First-principles data

trigonal CrCdO6I (#163)
functional: r²SCAN
density: 5.883 g/cm³
mean distance to the nearest neighbour: 1.947 Å
lattice constant a: 5.115 Å
lattice constant c: 9.651 Å

trigonal VSeTe (#156)
functional: r2SCAN+rVV10
density: 6.108 g/cm³
mean distance to the nearest neighbour: 2.567 Å
lattice constant a: 3.554 Å
lattice constant c: 6.401 Å
mean distance from the V site to its 6 nearest neighbours: 2.610 Å

rhombohedral V6C3P (#146)
functional: r²SCAN
density: 5.555 g/cm³
mean distance to the nearest neighbour: 2.047 Å
lattice constant a: 5.335 Å
lattice constant c: 13.55 Å
mean distance from the P site to its 6 nearest neighbours: 2.380 Å

orthorhombic ordered Ga0.25Sc0.75N (#44)
functional: r²SCAN
density: 4.186 g/cm³
mean distance to the nearest neighbour: 2.057 Å
lattice constant a: 3.581 Å
lattice constant b: 9.085 Å
lattice constant c: 6.356 Å
mean distance from the Sc site to its 5 nearest neighbours: 2.170 Å

rock salt HfN
functional: r²SCAN
density: 13.80 g/cm³
mean distance to the nearest neighbour: 2.262 Å
lattice constant a: 4.525 Å
shortest distance from Hf to another atom: 2.262 Å
experimental value: density = 13.9 g/cm³ (cubic), a = 4.518 Å (fcc)

monoclinic ScWN3 (#12)
functional: HSE
density: 7.008 g/cm³
mean distance to the nearest neighbour: 1.905 Å
lattice constant a: 13.12 Å
lattice constant b: 3.432 Å
lattice constant c: 5.726 Å
β of the conventional cell: 95.22 °

Pt5NiSi6 (C2/m)
functional: GGA-PBEsol
density: 11.48 g/cm³
mean distance to the nearest neighbour: 2.417 Å
lattice constant a: 13.55 Å
lattice constant b: 3.444 Å
lattice constant c: 8.350 Å
β of the conventional cell: 116.8 °

triclinic Hf2Ta7C6 (#1)
functional: r²SCAN
density: 14.34 g/cm³
mean distance to the nearest neighbour: 2.190 Å
lattice constant a: 5.483 Å
lattice constant b: 5.484 Å
lattice constant c: 7.757 Å
mean distance from the Ta site to its first shell of neighbours: 2.214 Å

orthorhombic Mg5Cu3 (#65)
functional: r²SCAN
density: 3.893 g/cm³
mean distance to the nearest neighbour: 2.742 Å
lattice constant a: 6.707 Å
lattice constant b: 8.957 Å
lattice constant c: 4.433 Å
mean distance from the Cu site to its first shell of neighbours: 2.925 Å

monoclinic Cl (#12)
functional: HSE06+D3
density: 1.803 g/cm³
mean distance to the nearest neighbour: 1.968 Å
lattice constant b: 4.053 Å
lattice constant c: 9.508 Å
β of the conventional cell: 110.3 °
shortest distance from Cl to another atom: 1.966 Å
experimental value: Cl2 (solid, Cmce): density = 2030 kg/m³ (solid at low temperature)

triclinic TlSb2Se (#2)
functional: GGA-PBEsol
density: 7.137 g/cm³
mean distance to the nearest neighbour: 2.801 Å
lattice constant a: 4.185 Å
lattice constant b: 6.966 Å
lattice constant c: 8.827 Å
mean distance from the Tl site to its 4 nearest neighbours: 2.847 Å

rhombohedral AuNi2IO6 (#146)
functional: GGA-PBEsol
density: 8.039 g/cm³
mean distance to the nearest neighbour: 1.979 Å
lattice constant a: 5.315 Å
mean distance from the Au site to its 6 nearest neighbours: 2.367 Å